- MgNi3In2 (Cmmm): r2SCAN magnitude of e²qQ/h at the In site 35.7 MHz, highest-frequency In NQR line 5.95 MHz
- Ba2InGaO5 (No. 36): r2SCAN magnitude of e²qQ/h at the Ga site 24.1 MHz, highest-frequency Ga NQR line 13.8 MHz
- ZnO (Pm-3n): r2SCAN magnitude of e²qQ/h at the O site 0.581 MHz, highest-frequency O NQR line 0.174 MHz
- CaNiFeO(PO4)2 (No. 62): r2SCAN+U magnitude of e²qQ/h at the Ni site 15.1 MHz, highest-frequency Ni NQR line 7.71 MHz, Vzz at the Fe nucleus 2.97 ×10²¹ V/m², asymmetry parameter of the electric field gradient at Fe 0.80
- K2PuI4Br2 (No. 12): r2SCAN+U magnitude of e²qQ/h at the I site 287 MHz, highest-frequency I NQR line 83.1 MHz, Vzz at the Br nucleus 8.90 ×10²¹ V/m², asymmetry parameter of the electric field gradient at Br 0.09, magnitude of e²qQ/h at the Br site 66.4 MHz, highest-frequency Br NQR line 33.2 MHz
- Ba2Cu2RhF12 (No. 2): r2SCAN+U magnitude of e²qQ/h at the Cu site 98.9 MHz, highest-frequency Cu NQR line 56.0 MHz, Vzz at the Rh nucleus -18.9 ×10²¹ V/m², asymmetry parameter of the electric field gradient at Rh 0.15
- TiNiP (No. 189): r2SCAN magnitude of e²qQ/h at the Ni site 4.16 MHz, highest-frequency Ni NQR line 2.09 MHz
- MgMo6S8 (R-3): r2SCAN magnitude of e²qQ/h at the Mo site 1.60 MHz, highest-frequency Mo NQR line 0.477 MHz
- La2Pd4Zn3In (No. 115): r2SCAN magnitude of e²qQ/h at the In site 137 MHz, highest-frequency In NQR line 22.9 MHz
- LiVF3 (No. 161): r2SCAN+U magnitude of e²qQ/h at the V site 0.088 MHz, highest-frequency V NQR line 0.019 MHz, Vzz at the F nucleus 5.01 ×10²¹ V/m², asymmetry parameter of the electric field gradient at F 0.56
- CaIn2F8 (No. 12): r2SCAN magnitude of e²qQ/h at the In site 168 MHz, highest-frequency In NQR line 28.0 MHz
- MnCo (No. 74): r2SCAN magnitude of e²qQ/h at the Co site 29.0 MHz, highest-frequency Co NQR line 6.02 MHz